DFT results

CaHgTl (space group P6₃mc)
functional: DFT (r2SCAN)
density: 9.13 g/cm³
energy above competing phases: 7 meV/atom
states at Fermi level: 0.40 per eV per atom

Na₂CrN₂ (space group Ibam)
functional: DFT (r2SCAN)
density: 3.17 g/cm³
energy above competing phases: 31 meV/atom
cohesive energy: 3.51 eV/atom

stannite-type CuZn₂InSe₄
functional: r2SCAN+rVV10
density: 5.57 g/cm³
energy above competing phases: 5 meV/atom
cohesive energy: 3.28 eV/atom

Cs₂AgCuF₈ (space group Immm)
functional: r2SCAN+rVV10
density: 4.82 g/cm³
energy above competing phases: 36 meV/atom
cohesive energy: 3.40 eV/atom

Sc₂MgGa₂ (space group P4/mbm)
functional: DFT (PBE)
density: 4.18 g/cm³
energy above competing phases: -17 meV/atom
cohesive energy: 3.51 eV/atom
states at Fermi level: 0.76 per eV per atom

LiMn₄AsSe₃ (space group Cm)
functional: DFT (r2SCAN)
density: 4.15 g/cm³
cohesive energy: 3.59 eV/atom

Mn₄OSe₃ (space group R3m)
functional: DFT (r2SCAN)
density: 4.30 g/cm³
energy above competing phases: 85 meV/atom
cohesive energy: 4.01 eV/atom

NaBa₂ReO₆ (space group R-3)
functional: DFT (PBE)
density: 6.49 g/cm³
energy above competing phases: -79 meV/atom
cohesive energy: 5.47 eV/atom

KLiMn₂O₄ (space group Pmn2₁)
functional: r2SCAN+U+rVV10
density: 4.10 g/cm³

LuCo₅Pt₄ (space group I4/mmm)
functional: DFT (r2SCAN)
density: 15.08 g/cm³
cohesive energy: 5.52 eV/atom
states at Fermi level: 0.509 per eV per atom

SrCu2O2 (space group I41/amd)
functional: DFT (r2SCAN)
density: 5.61 g/cm³
energy above competing phases: 29 meV/atom
cohesive energy: 4.58 eV/atom
experiment: density 5.51 g/cm³ (single crystal, direct density measurement)

Zr₃MoO₈ (space group I-42m), no spin
functional: DFT (r2SCAN)
density: 6.18 g/cm³
cohesive energy: 6.95 eV/atom
states at Fermi level: 0.85 per eV per atom

FeMoO4 (space group P2/c)
functional: r2SCAN+U
density: 4.77 g/cm³
energy above competing phases: 67 meV/atom
experiment: FeMoO4 (β (MnMoO4 type, monoclinic), C2/m): density 4.368 g/cm³ (X-ray density)

indium monoselenide (InSe) (space group I-42d)
functional: vdW-DF3-opt2
density: 5.40 g/cm³
energy above competing phases: 104 meV/atom
experiment: InSe (phase not stated): density 5.55 g/cm³

CaVO₃ (space group Imma)
functional: DFT (r2SCAN)
density: 4.32 g/cm³
energy above competing phases: 7 meV/atom
cohesive energy: 6.07 eV/atom
states at Fermi level: 0.29 per eV per atom
experiment: CaVO3 (perovskite type, Pnma): density 4.291 g/cm³ (X-ray cell volume)

Th3P4-type Pa₃As₄
functional: DFT (r2SCAN)
density: 10.37 g/cm³
energy above competing phases: -39 meV/atom
cohesive energy: 5.56 eV/atom
states at Fermi level: 1.31 per eV per atom

SrMnOS (space group P6₃mc)
functional: DFT (r2SCAN)
density: 4.00 g/cm³
energy above competing phases: 15 meV/atom
cohesive energy: 4.87 eV/atom

K8Li8Cd3S11 (space group R3m)
functional: r2SCAN+rVV10
density: 2.59 g/cm³
energy above competing phases: 33 meV/atom
cohesive energy: 3.24 eV/atom

PdTa₂S₅ (space group C2/m)
functional: r2SCAN+rVV10
density: 6.95 g/cm³
cohesive energy: 5.60 eV/atom
states at Fermi level: 0.30 per eV per atom

boron oxyfluoride (BOF) (space group Amm2)
functional: r2SCAN+rVV10
density: 2.46 g/cm³
energy above competing phases: 49 meV/atom
cohesive energy: 6.07 eV/atom

CsMnBi (space group P4/nmm)
functional: DFT (r2SCAN)
density: 6.01 g/cm³
energy above competing phases: -35 meV/atom
cohesive energy: 2.46 eV/atom

MoBr₂F (space group C2/m)
functional: r2SCAN+rVV10
density: 4.94 g/cm³
energy above competing phases: -2 meV/atom
cohesive energy: 3.84 eV/atom

Rb₂NiO₂ (space group I4/mmm)
functional: DFT (PBE)
density: 3.66 g/cm³
energy above competing phases: -49 meV/atom
cohesive energy: 3.64 eV/atom

TbCuSi (space group P6₃/mmc)
functional: DFT (r2SCAN)
density: 7.43 g/cm³
energy above competing phases: -71 meV/atom
states at Fermi level: 0.39 per eV per atom